Task: estimate the r2SCAN+rVV10 result for the reaction Zr(CH3)* + F* + CH4(g) → Zr(CH3)2* + HF(g) at a top Zr atom (originally bonded to 6 F) on beta-ZrF<sub>4</sub> (-111) (1.80 nm² surface cell) (remark: not checked against measurements).
Answer: ligand uptake energy (negative = exothermic) 2.94 eV

Q: What does RPBE//r2SCAN+rVV10 give for the reaction In* + CF3COOH(g) → In(CF3COO)* + H* (on O) at a top In atom (originally bonded to 5 O) on bare bixbyite-type In<sub>2</sub>O<sub>3</sub>(111) (1.78 nm² surface cell) (remark: not checked against measurements; a state may be metastable)?
A: The ligand uptake energy (negative = exothermic) is -1.19 eV.

Q: What does r2SCAN+rVV10 give for the reaction Mg* + F* + HI(g) → MgI* + HF(g) at a top Mg atom (originally bonded to 5 F) on MgF<sub>2</sub> (110) (1.58 nm² surface cell) (remark: not checked against measurements)?
A: The ligand uptake energy (negative = exothermic) is 0.55 eV.

Q: What does ωB97M-V//r2SCAN+rVV10 give for the reaction Hf* + F* + SiCl4(g) → HfCl* + SiFCl3(g) at a top Hf atom (originally bonded to 5 F and 1 O) on amorphous HfO<sub>2</sub> with 6.7 F/nm² (1.19 nm² surface cell) (remark: not checked against measurements; one patch of a glass that a learned potential made; the surface is metastable, as it has a lower form)?
A: The ligand uptake energy (negative = exothermic) is -0.39 eV.

Task: estimate the r2SCAN+rVV10 result for the reaction Al* + DME(g) → Al(DME)* (DME = 1,2-dimethoxyethane) at a top Al atom (originally bonded to 3 O and 3 F) on (0001) surface of fluorinated α-Al<sub>2</sub>O<sub>3</sub>, 15.3 F atoms/nm² (1.37 nm² surface cell) (remark: not checked against measurements; a state may be metastable).
Answer: ligand uptake energy (negative = exothermic) 0.16 eV

Task: estimate the ωB97M-V//r2SCAN+rVV10 result for the reaction Al(CH3)2* + F* + Al(CH3)3(g) → Al(CH3)3* + AlF(CH3)2(g) at the added Al atom (originally bonded to 5 F) on α-AlF<sub>3</sub>(01-12) with one extra AlF<sub>3</sub> formula unit (1.92 nm² surface cell) (remark: not checked against measurements; a state may be metastable).
Answer: ligand uptake energy (negative = exothermic) 0.83 eV

Q: What does HSE06-D3(BJ)//r2SCAN+rVV10 give for the reaction Zn(CH3)* + F* + CH4(g) → Zn(CH3)2* + HF(g) at a top Zn atom (originally bonded to 4 F and 1 O) on fluorinated wurtzite ZnO(10-10), with 11.9 F per nm² (1.34 nm² cell) (remark: not checked against measurements; a state may be metastable; the surface is metastable, as it has a lower form)?
A: The ligand uptake energy (negative = exothermic) is 1.66 eV.

Task: estimate the RPBE//r2SCAN+rVV10 result for the reaction Sn* + Hacac(g) → Sn(acac)* + H* (on O) at a top Sn atom (originally bonded to 5 O) on SnO<sub>2</sub> (rutile, P4₂/mnm, clean (110) surface) (1.29 nm² surface cell) (remark: not checked against measurements; sensitive to the slab's thickness).
Answer: ligand uptake energy (negative = exothermic) -1.09 eV

Task: estimate the HSE06-D3(BJ)//r2SCAN+rVV10 result for the reaction Ga(HCOO)2* + HCOOH(g) → Ga(HCOO)3* + H* (on O) at a top Ga atom (originally bonded to 3 O) on β-Ga<sub>2</sub>O<sub>3</sub> (010), clean surface (1.37 nm² surface cell) (remark: not checked against measurements; a state may be metastable; the surface is metastable, as it has a lower form).
Answer: ligand uptake energy (negative = exothermic) -1.96 eV

Task: estimate the rev-vdW-DF2//r2SCAN+rVV10 result for the reaction Al(C2H5)* + F* + C2H6(g) → Al(C2H5)2* + HF(g) at a top Al atom (originally bonded to 4 F and 2 O) on non-crystalline AlOF (on a reconstructed surface, cell area 1.39 nm²) (remark: not checked against measurements; a state may be metastable; one site of one small amorphous model).
Answer: ligand uptake energy (negative = exothermic) 2.93 eV

Q: What does RPBE//r2SCAN+rVV10 give for the reaction Cu(HCOO)* + HCOOH(g) → Cu(HCOO)2* + 0.5 H2(g) at the added Cu atom (originally bonded to 3 Cu) on Cu(111) with one atom added on the surface (1.37 nm² surface cell) (remark: not checked against measurements; a state may be metastable)?
A: The ligand uptake energy (negative = exothermic) is 0.07 eV.

Q: What does r2SCAN+rVV10 give for the reaction Ga* + F* + SiCl4(g) → GaCl* + SiFCl3(g) at the added Ga atom (originally bonded to 6 F) on GaF<sub>3</sub>(01-12) surface with one added formula unit of GaF<sub>3</sub> (2.01 nm² surface cell) (remark: not checked against measurements)?
A: The ligand uptake energy (negative = exothermic) is -0.85 eV.

Q: What does rev-vdW-DF2//r2SCAN+rVV10 give for the reaction Mg* + THF(g) → Mg(THF)* at a top Mg atom (originally bonded to 5 Cl) on MgCl<sub>2</sub> (10-14) (1.56 nm² surface cell) (remark: not checked against measurements)?
A: The ligand uptake energy (negative = exothermic) is -1.07 eV.

Task: estimate the RPBE//r2SCAN+rVV10 result for the reaction Mg* + iPrOH(g) → Mg(OiPr)* + H* (on O) at a top Mg atom (originally bonded to 5 O) on clean MgO(100) slab (1.41 nm² surface cell) (remark: not checked against measurements; a state may be metastable).
Answer: ligand uptake energy (negative = exothermic) 0.94 eV

Task: estimate the HSE06-D3(BJ)//r2SCAN+rVV10 result for the reaction Hf(acac)2* + F* + Hacac(g) → Hf(acac)3* + HF(g) at a top Hf atom (originally bonded to already come out onto the surface, 6.3 Å from its site, and has 6 F) on fluorinated monoclinic HfO2(-111), with 18.3 F per nm² (in a rebuilt form of the surface, 1.31 nm² cell) (remark: not checked against measurements; crowded by its periodic images; the surface has many rebuilt forms, and lower ones may exist; the surface is metastable, as it has a lower form).
Answer: ligand uptake energy (negative = exothermic) -0.15 eV

Q: What does HSE06-D3(BJ)//r2SCAN+rVV10 give for the reaction Cu(CO)* + CO(g) → Cu(CO)2* at a top Cu atom (originally bonded to 3 I) on CuI (110) (1.52 nm² surface cell) (remark: not checked against measurements; a state may be metastable; includes a rearrangement of the surface)?
A: The ligand uptake energy (negative = exothermic) is 0.32 eV.

Task: estimate the HSE06-D3(BJ)//r2SCAN+rVV10 result for the reaction Mn* + Cl* + Hacac(g) → Mn(acac)* + HCl(g) at a top Mn atom (originally bonded to 5 Cl) on MnCl<sub>2</sub> (10-14) (1.58 nm² surface cell) (remark: not checked against measurements).
Answer: ligand uptake energy (negative = exothermic) 0.25 eV

Task: estimate the ωB97M-V//r2SCAN+rVV10 result for the reaction Hf(OCH3)3* + F* + Si(CH3)3(OCH3)(g) → Hf(OCH3)4* + SiF(CH3)3(g) at a top Hf atom (originally bonded to 6 F) on HfF<sub>4</sub> (100) (1.52 nm² surface cell) (remark: not checked against measurements; a state may be metastable).
Answer: ligand uptake energy (negative = exothermic) 0.06 eV

Task: estimate the rev-vdW-DF2//r2SCAN+rVV10 result for the reaction Co* + pyridine(g) → Co(py)* (py = pyridine) at the added Co atom (originally bonded to 4 Cl) on CoCl<sub>2</sub>(10-14) surface with one added formula unit of CoCl<sub>2</sub> (1.49 nm² surface cell) (remark: not checked against measurements).
Answer: ligand uptake energy (negative = exothermic) -1.93 eV

Task: estimate the HSE06-D3(BJ)//r2SCAN+rVV10 result for the reaction Zn(CH3)* + F* + CH4(g) → Zn(CH3)2* + HF(g) at a top Zn atom (originally bonded to 5 F) on ZnF<sub>2</sub> (110) (1.65 nm² surface cell) (remark: not checked against measurements; a state may be metastable).
Answer: ligand uptake energy (negative = exothermic) 2.74 eV

Q: What does RPBE//r2SCAN+rVV10 give for the reaction La* + F* + SiBr4(g) → LaBr* + SiFBr3(g) at a top La atom (originally bonded to 9 F) on LaF<sub>3</sub> (0001) (1.33 nm² surface cell) (remark: not checked against measurements)?
A: The ligand uptake energy (negative = exothermic) is -0.40 eV.

Task: estimate the HSE06-D3(BJ)//r2SCAN+rVV10 result for the reaction TiCl* + F* + SiCl4(g) → TiCl2* + SiFCl3(g) at a top Ti atom (originally bonded to 4 O and 2 F) on fluorinated anatase TiO<sub>2</sub>(101) (10.3 F nm⁻²) (1.16 nm² surface cell) (remark: not checked against measurements; a state may be metastable).
Answer: ligand uptake energy (negative = exothermic) -0.23 eV

Task: estimate the r2SCAN+rVV10 result for the reaction Hf* + F* + SiH4(g) → HfH* + SiH3F(g) at a top Hf atom (originally bonded to 6 F) on HfF4(100) (1.52 nm² cell) (remark: not checked against measurements).
Answer: ligand uptake energy (negative = exothermic) 1.21 eV

Q: What does ωB97M-V//r2SCAN+rVV10 give for the reaction Sn(SCH3)2* + F* + CH3SH(g) → Sn(SCH3)3* + HF(g) at a top Sn atom (originally bonded to 6 F) on SnF<sub>4</sub> (001) (1.65 nm² surface cell) (remark: not checked against measurements; a state may be metastable)?
A: The ligand uptake energy (negative = exothermic) is 0.32 eV.